Calculated properties

RuNiAl2 in P4/mmm, no. 123
functional: DFT-HSE06
computed band gap: 0.00 eV

V2Mn3Al in P4/mmm, no. 123
functional: r2SCAN-L
remark: doubtful
computed band gap: 0.00 eV